Computed values

- elpasolite-type K$_2$LiFeF$_6$: r2SCAN+rVV10 maximum atom-resolved spin moment 4.158 Bohr magnetons
- CuSO$_4$ (#112), (101) slab, film 7.9 angstroms in thickness: DFT-r2SCAN maximum atom-resolved spin moment 0.632 Bohr magnetons
- BaVS$_3$ (#36), (010) slab, film 5.7 angstroms in thickness: HSEsol maximum atom-resolved spin moment 1.175 Bohr magnetons
- Na$_2$Li$_2$NpO$_5$ (#8): DFT-PBEsol maximum atom-resolved spin moment 0.903 Bohr magnetons